DFT-HSE06 predicts that orthorhombic LaY$_2$Ga (space group Pmm2) has a DOS near E$_F$ (about ±0.2 eV) of 1.089 states/eV per atom and an average electron speed at the Fermi level of 2.334 10⁵ m/s.

AM05+SOC predicts that CsCl-type rhodium aluminide (+2% biaxial strain in the (111) plane, other dimensions held) has a DOS near E$_F$ (about ±0.2 eV) of 0.336 states/eV per atom and an average electron speed at the Fermi level of 4.970 10⁵ m/s.

OFR2 gives Ti5MoSi2 (space group P-4m2) a DOS near E$_F$ (about ±0.2 eV) of 1.382 states/eV per atom.

AM05 predicts that tetragonal TiIrRuGe (space group I$\bar{4}$m2) (on the lattice of TiIrCoGe) has a DOS near E$_F$ (about ±0.2 eV) of 0.417 states/eV per atom and an average electron speed at the Fermi level of 5.746 10⁵ m/s.

DFT-r2SCAN predicts that orthorhombic Ba$_2$ScO$_3$ (space group Immm) (+0.75% uniaxial strain along [001]) has a DOS near E$_F$ (about ±0.2 eV) of 0.121 states/eV per atom, a strain energy of 0.414 meV atom⁻¹ and a uniaxial stress σ (positive in tension) of 0.946 GPa.

DFT-r2SCAN gives rhombohedral Zr$_3$BN (space group R$\bar{3}$) a DOS near E$_F$ (about ±0.2 eV) of 0.667 states/eV per atom.

DFT-r2SCAN gives HfMoNb2Ge2 (space group I4mm) a DOS near E$_F$ (about ±0.2 eV) of 0.598 states/eV per atom.

DFT (LDA) predicts that B5N3As2 (space group Imm2) has a DOS near E$_F$ (about ±0.2 eV) of 0.042 states/eV per atom.